S on C's site next to a vacancy of Si in 4H-SiC [P63mc] (4H polytype, charge -2, Cs symmetry, atom: the defect's S, with 3 Si as neighbours) was studied in r2SCAN meta-GGA, where its single-atom spring constant k_max along the stiffest direction with all other atoms clamped equals 19.1 eV/Å², its on-site force constant along the intermediate principal axis (all other atoms fixed) equals 18.9 eV/Å² and its on-site IFC (softest axis, other atoms fixed) equals 11.4 eV/Å².